Computed values

At the r²SCAN+D3(BJ)-ATM level, a neutral Mo-on-Rh antisite defect (next to 2 Mo and 10 Rh) in MoRh7 [Fm-3m] (32-atom cell) shows a density of states N(E) averaged over approximately E_F ± 0.4 eV of 1.035 states/eV per atom.
According to r2SCAN, TiMo5Al2 [R-3m] has a density of states N(E) averaged over approximately E_F ± 0.4 eV of 1.075 states/eV per atom.
According to PBEsol, the neutral C interstitial in CaY8 [I4/mmm] (27-atom cell) has a density of states N(E) averaged over approximately E_F ± 0.4 eV of 1.509 states/eV per atom.
According to GFN1-xTB (tight binding), Ge6SiC [P1] has a density of states N(E) averaged over approximately E_F ± 0.4 eV of 0.091 states/eV per atom.